DFT results

Within DFT-LDA, GaOsTl in I4mm is found to have a D(E) averaged from about 0.2 eV below to about 0.2 eV above E_F of 0.247 states/eV per atom and a mean magnitude of the group velocity on the Fermi surface of 4.827 10⁵ m/s.
Within MACE-MPA-0 (machine-learned potential), Mg5Pd in P4/mmm is found to have a polycrystalline shear modulus in the Voigt-Reuss-Hill approximation of 17.94 GPa, an aggregate Young's modulus Y (VRH) of 47.47 GPa, a C11 of 69.45 GPa, a C12 of 29.91 GPa, a C13 of 41.25 GPa and a C33 of 45.25 GPa.
Within WC, BaSrTe2 in R3m is found to have a formation energy per atom of -1.7 eV atom⁻¹.
Within HSE06 hybrid DFT, BGaP2 in P3m1 (biaxially strained by +2.4% in the (10-10) plane, cell otherwise fixed) is found to have a calculated energy band gap of 0.9 eV.